Computed values

Within r2SCAN, the (001) orthorhombic YRhIr surface (space group Imma, orthorhombic) (a half-occupied layer of Rh termination above Y) is found to have a vertical relaxation of surface rhodium (negative towards the centre of the slab) of -0.17 angstrom.
the (10-11) rhombohedral Hf4NbC5 surface (space group R-3m, rhombohedral) (a half-occupied layer of C termination above Hf, C, Hf, C and Nb) was studied in r2SCAN, where its vertical relaxation of surface carbon (negative towards the centre of the slab) equals -0.15 angstrom.
the (010) orthorhombic Hf2ZrPtAu2Al3 surface (space group Amm2, orthorhombic) (Hf termination above Au) was studied in r2SCAN, where its vertical relaxation of surface hafnium (negative towards the centre of the slab) equals -0.23 angstrom.
Within r2SCAN, the (001) orthorhombic YAu surface (space group Cmcm, orthorhombic) (YAu termination above YAu) is found to have a vertical relaxation of surface yttrium (negative towards the centre of the slab) of -0.11 angstrom and a vertical relaxation of surface gold (negative towards the centre of the slab) of -0.08 angstrom.
Within r2SCAN, the (10-11) trigonal BaLaZn2Ge2 surface (space group P-3m1, trigonal) (a half-occupied layer of La termination above Zn) is found to have a vertical relaxation of surface lanthanum (negative towards the centre of the slab) of -0.23 angstrom.
Within r2SCAN, the (01-12) surface of calcite-type AlBO3 (space group R-3c) (ending in half a plane of BO over O) is found to have a vertical relaxation of surface boron (negative towards the centre of the slab) of -0.52 angstrom and a vertical relaxation of surface oxygen (negative towards the centre of the slab) of -0.14 angstrom.
The (121) surface of CaAg4 (space group I4/m) (ending in CaAg4 over CaAg4) was studied in r2SCAN, where its vertical relaxation of surface calcium (negative towards the centre of the slab) equals 0.26 angstrom.
the (10-1) monoclinic TaNi2Te3 surface (space group P2_1/m, monoclinic) (2 Te termination above Te) was studied in r²SCAN+rVV10, where its vertical relaxation of surface tellurium (negative towards the centre of the slab) equals 0.01 angstrom.
Within r²SCAN+rVV10, the (001) surface of PbSnS3 (space group Pnma) (ending in S over Pb) is found to have a vertical relaxation of surface sulfur (negative towards the centre of the slab) of 0.02 angstrom.
the (0001) layered LiRhO2 surface (space group R-3m, rhombohedral) (a half-occupied layer of Li termination above O) was studied in r2SCAN, where its vertical relaxation of surface lithium (negative towards the centre of the slab) equals -0.45 angstrom.
the (10-11) rhombohedral La2MnIr3 surface (space group R-3m, rhombohedral) (a half-occupied layer of Ir termination above La) was studied in r2SCAN, where its vertical relaxation of surface iridium (negative towards the centre of the slab) equals -0.22 angstrom.
the (101) ThCr2Si2-type BaNi2As2 surface (a half-occupied layer of Ba termination above Ni) was studied in r2SCAN, where its vertical relaxation of surface barium (negative towards the centre of the slab) equals -0.21 angstrom.
the (101) tetragonal YCuOTe surface (space group P4/nmm, tetragonal) (Te termination above CuO) was studied in r2SCAN, where its vertical relaxation of surface tellurium (negative towards the centre of the slab) equals 0.18 angstrom.
Within r2SCAN, the (011) orthorhombic Nd3Cu4Ge4 surface (space group Immm, orthorhombic) (Nd termination above Cu and Ge) is found to have a vertical relaxation of surface neodymium (negative towards the centre of the slab) of 0.00 angstrom.
the (110) cubic Ho5Mg24 surface (space group I-43m, cubic) (2 Mg termination above HoMg2) was studied in r2SCAN, where its vertical relaxation of surface magnesium (negative towards the centre of the slab) equals -0.20 angstrom.
Within r²SCAN+U, the (021) beta-RbMnCl3·2H2O surface (Cl0.5H (out of ClH) termination above a half-occupied layer of RbMnClH2O2, 0.5 Cl (out of ClH) and ClH) is found to have a vertical relaxation of surface chlorine (negative towards the centre of the slab) of -0.06 angstrom.